First-principles data

compound	space group	method	mass density [g cm⁻³]	energy relative to competing phases [meV per atom]
Ta16PtZn7O48	C2/m	r2SCANh	8.66	30